1. ZrNi2Sn in P63/mmc, (10-10) facet, film 7.3 angstroms in thickness: hybrid DFT (HSE06) density of states within about 0.2 eV of the Fermi level 0.340 states/eV per atom
2. Hf2GaC in P63/mmc, (11-20) facet, film 4.9 angstroms in thickness: DFT (r2SCAN) density of states within about 0.2 eV of the Fermi level 0.787 states/eV per atom
3. AgSnMnTe3, thin (001)-oriented layer, film thickness ~9 Å, plane indexed on the ordered lattice: DFT (r2SCAN) density of states within about 0.2 eV of the Fermi level 0.234 states/eV per atom, spin polarisation near the Fermi level 81.54 %, largest spin moment on one atom 4.246 μB
4. Fe4Al3Si in P4/mmm: TM density of states within about 0.2 eV of the Fermi level 0.908 states/eV per atom, spin polarisation near the Fermi level -60.52 %, largest spin moment on one atom 0.708 μB
5. Sc2Co3Al, thin (10-10)-oriented layer, roughly 9 angstroms thick, using the ordered phase's crystallographic axes, outermost cobalt atoms replaced by iron: DFT (LDA) density of states within about 0.2 eV of the Fermi level 1.032 states/eV per atom, spin polarisation near the Fermi level -14.20 %, largest spin moment on one atom 2.376 μB
6. ZrCoGe in P4/nmm, (001) facet, film 12.8 angstroms in thickness: vdW-DF2 density of states within about 0.2 eV of the Fermi level 0.899 states/eV per atom
7. VGaO2 in R-3m, (11-20) facet, film 5.5 angstroms in thickness: DFT (r2SCAN) density of states within about 0.2 eV of the Fermi level 0.271 states/eV per atom
8. V5Sn in Cmmm, (100) facet, film 4.3 angstroms in thickness: DFT (LDA) density of states within about 0.2 eV of the Fermi level 1.181 states/eV per atom